Compound	Space group	Method	Remark	Result
tetragonal YNiRhSi₂	I4̄m2	DFT (r2SCAN)	-	ΔE_f -0.99 eV atom⁻¹
tetragonal Y₂AgO₄	I4/mmm	DFT (r2SCAN)	-	optical reflectivity R at 450 nm 8 %; optical reflectivity R at 550 nm 5 %; optical reflectivity R at 633 nm 35 %; optical reflectivity R at 650 nm 44 %
cubic HfGa₇	Fm3̄m	DFT (r2SCAN)	-	elastic shear modulus 14.7 GPa; E 41.5 GPa; Poisson ratio 0.42; mass per unit volume 7.96 g/cm^3; bulk modulus −V(∂P/∂V) 81.9 GPa; universal anisotropy index A^U 0.93
trigonal Pb₂EuS₃	P3̄m1	r2SCAN+rVV10	-	main component V_zz of the EFG tensor at Pb 0.17 ×10²¹ V/m²; asymmetry parameter of the electric field gradient at Pb 0.00; main component V_zz of the EFG tensor at Eu 1.87 ×10²¹ V/m²; asymmetry parameter of the electric field gradient at Eu 0.00; Eu quadrupolar coupling constant C_Q (absolute value) 40.8 MHz; maximum europium nuclear quadrupole resonance (NQR) frequency 12.2 MHz
orthorhombic Y₄Ga₃Si	Pmm2	DFT (r2SCAN)	metallic, and in good metals electrons carry most of the heat	Pugh's ratio B/G 1.43; longitudinal sound velocity 5.31 km s⁻¹; shear wave velocity 3.20 km s⁻¹; Debye sound velocity v_D 3.54 km s⁻¹; θ_D 369 K; minimum lattice thermal conductivity 0.80 W/(m·K)
orthorhombic BaAg₅Se₄	Immm	r2SCAN+rVV10	-	main component V_zz of the EFG tensor at Ba -3.47 ×10²¹ V/m²; asymmetry parameter of the electric field gradient at Ba 0.59; Ba quadrupolar coupling constant C_Q (absolute value) 19.8 MHz; maximum barium nuclear quadrupole resonance (NQR) frequency 10.5 MHz
orthorhombic Mg₂CoIn	Cmcm	DFT (r2SCAN)	-	mean net atomic charge of Mg from Bader analysis 1.44 e; mean net atomic charge of Co from Bader analysis -1.97 e; mean net atomic charge of In from Bader analysis -0.90 e
tetragonal YRhB₄	I4/mmm	DFT (r2SCAN)	-	ħω_p 2.66 eV; root mean square (RMS) electron velocity on the Fermi surface 4.15 ×10⁵ m/s; ρ·λ 31.4 ×10⁻¹⁶ Ω m²; minimum unscreened plasma frequency 1.91 eV; maximum plasma frequency 2.97 eV; ρλ along the most favorable axis 25.9 ×10⁻¹⁶ Ω m²
Nb4VO12	P1	r2SCAN+U	-	B_0 90 GPa
Hf4GaAl	P4/mcc	DFT (r2SCAN)	-	Hf 5d projected DOS at the Fermi level (states/eV per Hf atom) 0.99; Ga 4s projected DOS at the Fermi level (states/eV per Ga atom) 0.022; Ga 4p projected DOS at the Fermi level (states/eV per Ga atom) 0.34; Al 3p projected DOS at the Fermi level (states/eV per Al atom) 0.43
tetragonal ScAu₂Zn₂	I4/mmm	DFT (r2SCAN)	-	ħω_p 6.31 eV; root mean square (RMS) electron velocity on the Fermi surface 8.52 ×10⁵ m/s; ρ·λ 11.1 ×10⁻¹⁶ Ω m²; minimum unscreened plasma frequency 5.08 eV; maximum plasma frequency 6.85 eV; ρλ along the most favorable axis 9.51 ×10⁻¹⁶ Ω m²
Ca3LaIr2	C2/m	DFT (r2SCAN)	-	average QTAIM atomic volume of Ca 18.2 Å3; average QTAIM atomic volume of La 23.9 Å3; average QTAIM atomic volume of Ir 40.1 Å3
ScHTe	P-6m2	DFT (r2SCAN)	-	electron effective mass for density of states calculations 1.5 m₀; conduction-band effective DOS at 300 K 4.5e+19 per cm³; energy offset of the second conduction band from the first 0.00 eV; hole eff. mass 0.15 m₀; density of states effective mass of holes 0.20 m₀; N_V (300 K) 2.3e+18 per cm³
triclinic Cr₂NbV₃(PO₄)₆	P1	r2SCAN+U	-	electron occupation of the 3p subshell per phosphorus atom 1.0; centre of gravity of the occupied P 3p states with respect to the top of the valence band -7.45 eV; electron occupation of the 2p subshell per oxygen atom 5.0; centre of gravity of the occupied O 2p states with respect to the top of the valence band -5.28 eV
monoclinic LaCuMnSe₃	P2₁/m	DFT (r2SCAN)	-	main component V_zz of the EFG tensor at La 6.25 ×10²¹ V/m²; asymmetry parameter of the electric field gradient at La 0.93; La quadrupolar coupling constant C_Q (absolute value) 31.1 MHz; maximum lanthanum nuclear quadrupole resonance (NQR) frequency 6.05 MHz; main component V_zz of the EFG tensor at Cu 1.00 ×10²¹ V/m²; asymmetry parameter of the electric field gradient at Cu 0.20
tetragonal Ca₄Sb₂S	I4̄2d	r2SCAN+rVV10	-	m_h* (ab plane) 0.46 m₀; m_h* (∥ c) 0.70 m₀
triclinic Rb₂TlMnCl₆	P1̄	r2SCAN+U+rVV10	-	D(E_F) with spin-orbit interaction 0.12 per eV per atom
monoclinic Ba₂Ru₂Si₂C	C2/m	DFT (r2SCAN)	-	average QTAIM atomic volume of Ba 27.0 Å3; average QTAIM atomic volume of Ru 21.7 Å3; average QTAIM atomic volume of Si 22.8 Å3; average QTAIM atomic volume of C 14.0 Å3
monoclinic Ag₄Au₃Sn₂	C2/m	DFT (r2SCAN)	-	mean atomic volume 18.7 Å³/atom
rhombohedral Mg₂Ni₃In₂	R3̄m	DFT (r2SCAN)	-	ρλ along the worst axis 17.2 ×10⁻¹⁶ Ω m²
orthorhombic Sr₂IrPdGa₄	Amm2	DFT (r2SCAN)	-	reflection dip wavelength λ_dip 430 nm; reflectance R(λ_dip) 37 %
orthorhombic IrPSe	Pca2₁	DFT (r2SCAN)	-	electron effective mass for density of states calculations 0.63 m₀; conduction-band effective DOS at 300 K 1.3e+19 per cm³; energy offset of the second conduction band from the first 0.72 eV; hole eff. mass 0.77 m₀; density of states effective mass of holes 1.6 m₀; N_V (300 K) 4.9e+19 per cm³
orthorhombic La₂Al₃Si	Pmm2	DFT (r2SCAN)	-	absorption cross section per particle volume (C_abs/V) for a small sphere immersed in water, 400 to 700 nm 15 μm²/μm³; absorption cross section per particle volume (C_abs/V) for a small sphere immersed in water, 700 to 1350 nm 4.1 μm²/μm³
monoclinic C₈H₁₈O₄S₄	C2/c	hybrid DFT (HSE06)	-	calculated E_gap 5.21 eV
monoclinic AuSb₃Se₃	P2₁/m	r2SCAN+rVV10	-	mean atomic volume 26.1 Å³/atom
monoclinic Mo₂AsS₂	P2₁/m	hybrid DFT (HSE06)	-	calculated E_gap 0.00 eV
monoclinic Ge₂SiAs₃	C2/m	r2SCAN+rVV10	-	Pugh's ratio B/G 1.39; longitudinal sound velocity 3.73 km s⁻¹; shear wave velocity 2.26 km s⁻¹; Debye sound velocity v_D 2.49 km s⁻¹; θ_D 260 K; minimum lattice thermal conductivity 0.56 W/(m·K)
In2O(AsO4)	P-1	r2SCAN + SOC	-	valence-band spin splitting 0.00 meV; VB spin-splitting coefficient α 0.00 eV Å; conduction-band spin splitting 0.00 meV; conduction-band spin-splitting constant α 0.00 eV Å
trigonal Ba₃UZr₂O₉	P3̄m1	r2SCAN+U	-	electron effective mass m* 0.76 m₀
monoclinic Li₂AgCuF₆	P2₁/c	r2SCAN+U	-	maximum spin moment within an atomic sphere 0.79 Bohr magnetons; relative energy of the lowest-lying non-altermagnetic spin structure (lowest altermagnet taken as zero) -5.3 meV per magnetic atom
La2CoGe3	P6/mmm	DFT (r2SCAN)	metallic, and in good metals electrons carry most of the heat	Pugh's ratio B/G 1.38; longitudinal sound velocity 4.86 km s⁻¹; shear wave velocity 2.95 km s⁻¹; Debye sound velocity v_D 3.26 km s⁻¹; θ_D 344 K; minimum lattice thermal conductivity 0.75 W/(m·K)
tetragonal Sc₂GaGe₂	P4/mbm	DFT (r2SCAN)	-	ħω_p (intraband, unscreened) 3.79 eV; minimum unscreened ħω_p over polarizations 3.59 eV; energy of the lowest plasmon mode 15.87 eV; solar absorptance of an opaque sample 43 %; visible light transmittance of a 10 nm film 17 %; spectral width of the indefinite-permittivity range 0.00 eV